rutile SnO<sub>2</sub>(110) hydroxylated to 4.7 terminal OH and 4.7 bridging OH per nm², Sn atom (in C4H12N2Sn; bonded to 2 N, and to 2 O of the surface) of the adsorbed product of the step O-H* + O-Sn(NMe2)3* → (O)2Sn(NMe2)2* + HNMe2 (earlier: Sn(NMe2)4 binds at O-H and loses NMe2 as HNMe2), surface concentration Γ = 0.78 nm⁻²
functional: PBEsol ΔSCF on r2SCAN+rVV10 geometries
remark: its lab check passed, but had no case like this; the product may have lower forms
Sn 3d5/2 chemical shift referenced to the substrate's own Sn 3d5/2 line: 0.22 eV

adsorbate-free Cu (111) facet, Sn atom (bonded to 4 F) of intact adsorbed SnF4, surface concentration Γ = 1.14 nm⁻²
functional: r2SCAN ΔSCF on r2SCAN+rVV10 geometries
remark: not checked against measurements; partly dissociated, with a bond stretched by over 18%
XPS chemical shift of Sn 3d5/2 vs. Sn bonded to 4 F in SnF<sub>4</sub>(g) (adsorbate-free surface work function added): -4.53 eV
initial-state Sn 3d5/2 binding energy shift (vs. Sn bound to 4 F in gaseous SnF<sub>4</sub>, work function of the adsorbate-free surface added): -1.69 eV
final-state (FS) term of the Sn 3d5/2 CLS (ref. Sn bound to 4 F in SnF<sub>4</sub> gas, adsorbate-free surface WF added): -2.84 eV